AM05 predicts that CuCr2Ti2Te8 (space group Imm2) (remark: doubtful: it includes the strain energy of another functional's geometry) has a formation energy referenced to the F-43m phases of Ti4CuTe8 and Cr4CuTe8 of 3.820 meV/atom. AM05 predicts that Ti3CrCuTe8 (space group R3m) (remark: doubtful: it includes the strain energy of another functional's geometry) has a formation energy referenced to the F-43m phases of Ti4CuTe8 and Cr4CuTe8 of -0.251 meV/atom.